First-principles data

| Formula | Symmetry | Functional | Magnetization M [Bohr magnetons per atom] |
|---|---|---|---|
| AcKTe2 | R-3m, No. 166 | r2SCAN+rVV10 | 0.00 |
| TaAg3S4 | Pmn2_1, No. 31 | r2SCAN+rVV10 | 0.00 |
| VMnNaO4 | P-1, No. 2 | r2SCAN+U | 0.00 |
| MoVB4 | R3m, No. 160 | DFT-PBE | 0.00 |
| Au3Cs3As2 | R-3m, No. 166 | DFT-r2SCAN | 0.00 |
| HgBiSe2Br | C2/m, No. 12 | r2SCAN+rVV10 | 0.00 |
| NpCoAc2O7 | Imma, No. 74 | DFT-r2SCAN | 0.00 |
| Ti2CO | R-3m | DFT-r2SCAN | 0.00 |
| Ag3Rb3As2 | R-3m, No. 166 | DFT-PBE | 0.00 |
| Cd2P3Cl | C2/c | r2SCANh | 0.00 |
| MnSrAs2 | P4/nmm, No. 129 | DFT-r2SCAN | 0.00 |
| Ru3Nb6Ce | C2/m, No. 12 | DFT-r2SCAN | 0.00 |
| tantalum | Fd-3m, No. 227 | DFT-PBE | 0.00 |
| SnZnK2Se4 | I-42m, No. 121 | r2SCAN+rVV10 | 0.00 |
| potassium aluminate | I-42d, No. 122 | DFT-r2SCAN | 0.00 |
| CrCs2I2Cl4 | I4/mmm, No. 139 | r2SCAN+U | 0.23 |